Calculations on tetragonal LuMn₂Sn₂ (space group I4/mmm) with DFT (r2SCAN) (remark: not the ground state) yield a density of states within about 0.2 eV of the Fermi level of 0.484 states/eV per atom, a spin polarisation near the Fermi level of -56.26 % and a largest spin moment on one atom of 3.932 μB. With TM, we obtain for hexagonal ScZrNi₄Al₂ (space group P6̄m2) a density of states within about 0.2 eV of the Fermi level of 0.764 states/eV per atom. Calculations on tetragonal YTiPt₆ (space group P4/mmm) (applied [110]–[001] shear of +3.38%) with DFT (PBEsol) yield a density of states within about 0.2 eV of the Fermi level of 0.476 states/eV per atom, an energy relative to the unstrained cell of 6.693 meV/atom and a shear stress of 4.037 GPa. With N12, we obtain for tetragonal Zr₄CN (space group I4̄m2) a density of states within about 0.2 eV of the Fermi level of 0.537 states/eV per atom.